{"compound": "CdSnWO6(100) surface", "space_group": "P4_2nm, #102", "system": "7.3 Å thin film", "method": "hybrid DFT (HSE06)", "average nearest-neighbor distance [angstrom]": 1.905, "slab thickness d between the centres of the outermost atoms [angstrom]": 7.486, "minimum interatomic distance [angstrom]": 1.762}
{"compound": "LaIrSb(10-10) surface", "space_group": "P-62m, #189", "system": "12.9 Å thin film", "method": "DFT (PBEsol)", "average nearest-neighbor distance [angstrom]": 2.818, "slab thickness d between the centres of the outermost atoms [angstrom]": 11.59, "minimum interatomic distance [angstrom]": 2.636}
{"compound": "Ti2TaW2Mo4(001) surface", "space_group": "C2/m, #12", "system": "13.4 Å thin film", "method": "DFT (r2SCAN)", "average nearest-neighbor distance [angstrom]": 2.672, "slab thickness d between the centres of the outermost atoms [angstrom]": 11.16, "minimum interatomic distance [angstrom]": 2.597}
{"compound": "CaRu2C2(100) surface", "space_group": "I4/mmm, #139", "system": "3.8 Å thin film", "method": "DFT (r2SCAN)", "average nearest-neighbor distance [angstrom]": 2.128, "slab thickness d between the centres of the outermost atoms [angstrom]": 2.113, "minimum interatomic distance [angstrom]": 1.944}
{"compound": "ZrCoCu2", "space_group": "I4/mmm", "system": "(100) surface, 5.4 Å film", "method": "DFT (PBEsol)", "average nearest-neighbor distance [angstrom]": 2.507, "slab thickness d between the centres of the outermost atoms [angstrom]": 3.645, "minimum interatomic distance [angstrom]": 2.484}
{"compound": "CaCo2Sn2(101) surface", "space_group": "I4/mmm, #139", "system": "11.7 Å thin film", "method": "DFT (r2SCAN)", "average nearest-neighbor distance [angstrom]": 2.540, "slab thickness d between the centres of the outermost atoms [angstrom]": 11.27, "minimum interatomic distance [angstrom]": 2.389}
{"compound": "SrCaAuAg(110) surface", "space_group": "F-43m, #216", "system": "10.5 Å thin film", "method": "DFT (PBEsol)", "average nearest-neighbor distance [angstrom]": 3.000, "slab thickness d between the centres of the outermost atoms [angstrom]": 8.710, "minimum interatomic distance [angstrom]": 2.957}
{"compound": "Mg2LaPd2(100) surface", "space_group": "I4/mmm, #139", "system": "8.2 Å thin film", "method": "DFT (r2SCAN)", "average nearest-neighbor distance [angstrom]": 2.735, "slab thickness d between the centres of the outermost atoms [angstrom]": 6.480, "minimum interatomic distance [angstrom]": 2.611}
{"compound": "NiAgZn4(100) surface", "space_group": "C2/m, #12", "system": "17.2 Å thin film", "method": "DFT (r2SCAN)", "average nearest-neighbor distance [angstrom]": 2.512, "slab thickness d between the centres of the outermost atoms [angstrom]": 15.56, "minimum interatomic distance [angstrom]": 2.428}
{"compound": "BaPd2Al", "space_group": "Pmmn", "system": "(100) surface, 8.6 Å film", "method": "DFT (r2SCAN)", "average nearest-neighbor distance [angstrom]": 2.686, "slab thickness d between the centres of the outermost atoms [angstrom]": 7.013, "minimum interatomic distance [angstrom]": 2.488}
{"compound": "PtSeTe(010) surface", "space_group": "P2_1/m, #11", "system": "3.9 Å thin film", "method": "DFT (PBEsol)", "average nearest-neighbor distance [angstrom]": 2.452, "slab thickness d between the centres of the outermost atoms [angstrom]": 1.829, "minimum interatomic distance [angstrom]": 2.404}
{"compound": "Mo2CrRuN4(10-10) surface", "space_group": "P-3m1, #164", "system": "12.2 Å thin film", "method": "DFT (PBEsol)", "remark": "doubtful", "average nearest-neighbor distance [angstrom]": 2.038, "slab thickness d between the centres of the outermost atoms [angstrom]": 10.86, "minimum interatomic distance [angstrom]": 1.942}
{"compound": "ZrPdAg(110) surface", "space_group": "I4mm, #107", "system": "12.3 Å thin film", "method": "DFT (r2SCAN)", "average nearest-neighbor distance [angstrom]": 2.763, "slab thickness d between the centres of the outermost atoms [angstrom]": 9.942, "minimum interatomic distance [angstrom]": 2.671}
{"compound": "CoAg2Al2(11-20) surface", "space_group": "R3m, #160", "system": "4.2 Å thin film", "method": "DFT (r2SCAN)", "average nearest-neighbor distance [angstrom]": 2.568, "slab thickness d between the centres of the outermost atoms [angstrom]": 2.981, "minimum interatomic distance [angstrom]": 2.200}
{"compound": "Pd3AuBi2Sb6(0001) surface", "space_group": "R-3, #148", "system": "3.7 Å thin film", "method": "DFT (r2SCAN)", "average nearest-neighbor distance [angstrom]": 2.833, "slab thickness d between the centres of the outermost atoms [angstrom]": 2.039, "minimum interatomic distance [angstrom]": 2.800}
{"compound": "ScPt2Si2", "space_group": "P4/nmm", "system": "(100) surface, 11.6 Å film", "method": "DFT (r2SCAN)", "average nearest-neighbor distance [angstrom]": 2.485, "slab thickness d between the centres of the outermost atoms [angstrom]": 10.50, "minimum interatomic distance [angstrom]": 2.310}
{"compound": "BeZnS2(11-20) surface", "space_group": "Cm, #8", "system": "7.2 Å thin film", "method": "hybrid DFT (HSE06)", "average nearest-neighbor distance [angstrom]": 2.112, "slab thickness d between the centres of the outermost atoms [angstrom]": 6.036, "minimum interatomic distance [angstrom]": 2.024}
{"compound": "Hf2Pd3Ag(110) surface", "space_group": "P4mm, #99", "system": "9.7 Å thin film", "method": "DFT (r2SCAN)", "average nearest-neighbor distance [angstrom]": 2.709, "slab thickness d between the centres of the outermost atoms [angstrom]": 7.486, "minimum interatomic distance [angstrom]": 2.653}
{"compound": "TaRuO4", "space_group": "I41md", "system": "(100) surface, 10.2 Å film", "method": "DFT (r2SCAN)", "average nearest-neighbor distance [angstrom]": 1.929, "slab thickness d between the centres of the outermost atoms [angstrom]": 9.421, "minimum interatomic distance [angstrom]": 1.842}
{"compound": "MoNi2(001) surface", "space_group": "Cmcm, #63", "system": "10.4 Å thin film", "method": "DFT (r2SCAN)", "average nearest-neighbor distance [angstrom]": 2.516, "slab thickness d between the centres of the outermost atoms [angstrom]": 8.311, "minimum interatomic distance [angstrom]": 2.511}
{"compound": "ZrSn2PtSe8", "space_group": "C2", "system": "sheet, 1 layer", "method": "r2SCAN+rVV10", "average nearest-neighbor distance [angstrom]": 2.587, "thickness between the outermost atoms [angstrom]": 3.188, "a-axis length [angstrom]": 6.458, "cell length b [angstrom]": 7.573}
{"compound": "NiAs-type aluminum phosphide(10-10) surface", "system": "9.3 Å thin film", "method": "DFT (r2SCAN)", "average nearest-neighbor distance [angstrom]": 2.479, "slab thickness d between the centres of the outermost atoms [angstrom]": 8.402, "minimum interatomic distance [angstrom]": 2.456}
{"compound": "CdHgS2(110) surface", "space_group": "I-42d, #122", "system": "4.1 Å thin film", "method": "hybrid DFT (HSE06)", "average nearest-neighbor distance [angstrom]": 2.458, "slab thickness d between the centres of the outermost atoms [angstrom]": 2.424, "minimum interatomic distance [angstrom]": 2.452}
{"compound": "LaCoPO", "space_group": "P4/nmm", "system": "(100) surface, 7.8 Å film", "method": "DFT (PBEsol)", "average nearest-neighbor distance [angstrom]": 2.193, "slab thickness d between the centres of the outermost atoms [angstrom]": 6.132, "minimum interatomic distance [angstrom]": 2.090}